Simulation summary

hafnium niobium aluminum carbide (Hf3Nb3Al2C4) [P3m1] (under 6 GPa pressure) was studied in r²SCAN, where its volume equals 14 Å^3/atom.

Within PW91, zirconium tungsten carbide (ZrWC) [P3m1] is found to have a density of states N(E) averaged over approximately EF ± 0.2 eV of 0.522 states/eV per atom and an average Fermi velocity of 2.043 10⁵ m/s.

Zn2SO4 [P2/c] (under biaxial strain of +0.75% in the (001) plane) was studied in PBE+D3(BJ), where its volume equals 14 Å^3/atom.

osmium [P63/mmc] (under 4 GPa pressure) was studied in PBE, where its calculated band-gap energy equals 0.0 eV. Measurements on Os (P63/mmc) at ambient pressure find a band gap of 0 eV (a metal, no gap).

LuScSi2O7 [C2/m] (C2 ordered phase, 67% dissimilar pairs) was studied in PBEsol, where its volume equals 12 Å^3/atom.

Within PBE0@PBE, thallium(I) hexafluoroarsenate [R-3] is found to have a calculated minimum direct energy gap of 7.188 eV.

niobium tungsten molybdenum oxide (Nb2WMoO8) [C2/m] (+2.4% biaxial strain in (100), no Poisson relaxation) was studied in PBE, where its total magnetic moment per atom equals 0.1 μ_B/atom.

Within PBEsol, B3 zinc monoxide (under biaxial strain of +3% in the (111) plane) is found to have a calculated minimum direct energy gap of 0.452 eV. When unstrained ZnO (zinc blende, F-43m) is measured, the band gap is 3.27 eV.

Hf2ZrTaO8 [Pmm2] was studied in MACE-MPA-0 (machine-learned potential) (remark: without LO-TO splitting), where its maximum zone-center phonon frequency (no LO-TO splitting) equals 680 1/cm.

Within PBEsol, calcium strontium hafnium oxide (CaSrHf2O6) [P4/mmm] is found to have a crystallographic density Dx of 7.123 g/cm^3, a mean nearest-neighbour distance of 2.206 Å, a unit cell dimension a of 5.764 Å, a c lattice constant of 4.075 Å and an average distance from the Ca site to its 12 nearest neighbors of 2.877 Å.

Within PBEsol, strontium aluminum hafnium oxide (SrAl2HfO6) [P4/mmm] is found to have an orientationally averaged effective hole mass (harmonic average) of 0.816 m₀.

Within PBEsol, SnSi2O6 [C2] (+1.2% biaxial strain in the (100) plane) is found to have an electron band mass of 0.57 m₀.

Within HSE06, mercury aluminum sulfide (HgAl2S4) [Fd-3m] (lattice parameters set to HgCr2S4 values) is found to have a calculated minimum direct energy gap of 2.513 eV.

WMo2ReS8 [Pmm2] (+2% uniaxial strain along [100]) was studied in PBE+D3(BJ), where its density of states N(E) averaged over approximately EF ± 0.4 eV equals 0.252 states/eV per atom.

TiSO5 [Pnma] was studied in r2SCAN+D3(BJ) (remark: doubtful), where its orientationally averaged effective hole mass (harmonic average) equals 1.685 m₀.

NbCr2ZrP4 [Pm] (at 6 GPa) was studied in LAK, where its density of states N(E) averaged over approximately EF ± 0.2 eV equals 0.262 states/eV per atom, its spin polarization ratio near the Fermi energy equals 44.54 % and its max. atomic spin moment ms equals 3.096 μB.